r²SCAN run on Sr2Cu15Zn2 (space group R-3m), (11-20) surface finished: surface formation energy = 1.22 J m⁻²
r²SCAN run on HfTiZnN (space group Cmcm), (010) surface finished: surface formation energy = 1.73 J m⁻²